rev-vdW-DF2 run on surface reaction Ir(CH2CHCH2)(CO)3_ads → Ir(CH2CCH2)(CO)3_ads + H_ads on Ir(211) with 5.5 × 10¹⁴ cm⁻² of preadsorbed H, 1.82 nm² cell finished: C-H distance in the transition state (breaking bond) = 1.48 Å, magnitude of the transition state's imaginary frequency (rigid slab) = 688 cm-1, net Bader charge on the adsorbate in the transition state = -0.28 e, zero-point correction to the forward barrier = -0.09 eV
rev-vdW-DF2 run on hfac (hexafluoroacetylacetonate) H-loss step Rh(hfac)(CO)2* → Rh(CF3C(O)CC(CF3)O)(CO)2* + H* on Rh(111) precovered with 4.5 C2H5 per nm², 1.57 nm² cell, hfac: hexafluoroacetylacetonate (remark: the barrier may be too high, as the path starts above the reactants' lowest state) finished: C-H distance in the transition state (breaking bond) = 1.50 Å, magnitude of the transition state's imaginary frequency (rigid slab) = 801 cm-1, net Bader charge on the adsorbate in the transition state = -1.08 e, zero-point correction to the forward barrier = -0.23 eV
rev-vdW-DF2 run on the reaction C6H6* → cyclo[CCHCHCHCHCH]* + H* on Si/Ti-terminated Ti5Si3(0001) (remark: the program warned about an electronic state) finished: C-H distance in the transition state (breaking bond) = 1.58 Å, magnitude of the transition state's imaginary frequency (rigid slab) = 912 cm-1, net Bader charge on the adsorbate in the transition state = -1.46 e, zero-point correction to the forward barrier = -0.18 eV
rev-vdW-DF2 run on the reaction CCHCH2CHCCHCHC* → CCHCHCHCCHCHC* + H* on Pt(111) finished: C-H distance in the transition state (breaking bond) = 1.52 Å, magnitude of the transition state's imaginary frequency (rigid slab) = 1177 cm-1, net Bader charge on the adsorbate in the transition state = -0.30 e, zero-point correction to the forward barrier = -0.20 eV
rev-vdW-DF2 run on reaction Ti(C6H6)2* → Ti(cyclo[CCHCHCHCHCH])(C6H6)* + H* on Si-terminated C54-TiSi2(111) precovered with 1.7 C6H6 per nm², 1.82 nm² cell (remark: the barrier may be too low, as DFT didn't follow the whole path) finished: C-H distance in the transition state (breaking bond) = 1.37 Å, magnitude of the transition state's imaginary frequency (rigid slab) = 315 cm-1, net Bader charge on the adsorbate in the transition state = -0.33 e, zero-point correction to the forward barrier = -0.15 eV
rev-vdW-DF2 run on the reaction Ru(CH2CHCH2)2(cod)* + O* → Ru(CH2CHCH2)(CH2CHCH)(cod)* + OH* on Ru(0001) precovered with 7.5 O per nm², 1.59 nm² cell, cod: 1,5-cyclooctadiene finished: C-H distance in the transition state (breaking bond) = 1.45 Å, H-O distance in the transition state (forming bond) = 1.22 Å, magnitude of the transition state's imaginary frequency (rigid slab) = 1385 cm-1, net Bader charge on the adsorbate in the transition state = -0.34 e, zero-point correction to the forward barrier = -0.14 eV
rev-vdW-DF2 run on the reaction NiCp(NO)* → Ni(cyclo[CCHCHCHCH])(NO)* + H* on Si-terminated NiSi2(111) precovered with 7.8 Cl per nm², 1.15 nm² cell (remark: the surface itself rearranges; the layer rearranges into a higher form than its reference, and a lower one may exist) finished: C-H distance in the transition state (breaking bond) = 1.34 Å, magnitude of the transition state's imaginary frequency (rigid slab) = 753 cm-1, net Bader charge on the adsorbate in the transition state = -0.26 e, zero-point correction to the forward barrier = -0.16 eV
rev-vdW-DF2 run on CHCHC* → CHCC* + H* elementary reaction on Si-terminated ZrSi2 ((021) facet, axes c < a < b) (remark: a much lower path may exist) finished: C-H distance in the transition state (breaking bond) = 1.38 Å, magnitude of the transition state's imaginary frequency (rigid slab) = 783 cm-1, net Bader charge on the adsorbate in the transition state = -2.41 e, zero-point correction to the forward barrier = -0.18 eV
rev-vdW-DF2 run on the reaction CH2OH* → CHOH* + H* on Hf/N-terminated HfN(100) finished: C-H distance in the transition state (breaking bond) = 1.90 Å, magnitude of the transition state's imaginary frequency (rigid slab) = 809 cm-1, net Bader charge on the adsorbate in the transition state = -0.96 e, zero-point correction to the forward barrier = -0.17 eV
rev-vdW-DF2 run on reaction Mo((CH3)3CN)2(N(CH3)2)2* → Mo(CH3C(CH2)(CH3)N)((CH3)3CN)(N(CH3)2)2* + H* on Mo(321) precovered with 16.2 B per nm², 1.67 nm² cell (remark: the barrier may be far too high, as the path may not begin at the reactant's lowest pose) finished: C-H distance in the transition state (breaking bond) = 1.58 Å, magnitude of the transition state's imaginary frequency (rigid slab) = 1046 cm-1, net Bader charge on the adsorbate in the transition state = -1.28 e, zero-point correction to the forward barrier = -0.21 eV
rev-vdW-DF2 run on reaction Ni(iPr-amd)2* → Ni(CH3CH(CH3)NC(CH2)NCH(CH3)CH3)(iPr-amd)* + H* on Ni/Si-terminated NiSi(111) precovered with 7.8 Ni per nm², 1.54 nm² cell, iPr-amd: N,N'-diisopropylacetamidinate (remark: the surface itself rearranges; close to its periodic image, so may depend on the cell's size) finished: C-H distance in the transition state (breaking bond) = 1.59 Å, magnitude of the transition state's imaginary frequency (rigid slab) = 1026 cm-1, net Bader charge on the adsorbate in the transition state = -1.24 e, zero-point correction to the forward barrier = -0.18 eV
rev-vdW-DF2 run on the reaction Co(iPr-amd)2* → Co(CH3CH(CH2)NC(CH3)NCH(CH3)CH3)(iPr-amd)* + H* on Co/Si-terminated CoSi(100) precovered with 2.6 CH3 per nm², 1.56 nm² cell, iPr-amd: N,N'-diisopropylacetamidinate finished: C-H distance in the transition state (breaking bond) = 1.56 Å, magnitude of the transition state's imaginary frequency (rigid slab) = 900 cm-1, net Bader charge on the adsorbate in the transition state = -1.41 e, zero-point correction to the forward barrier = -0.15 eV
rev-vdW-DF2 run on CHCHCH* → CHCHC* + H* on θ-CuAl2(101) (Al/Cu-terminated) (remark: the surface itself rearranges) finished: C-H distance in the transition state (breaking bond) = 1.61 Å, magnitude of the transition state's imaginary frequency (rigid slab) = 1112 cm-1, net Bader charge on the adsorbate in the transition state = -2.68 e, zero-point correction to the forward barrier = -0.20 eV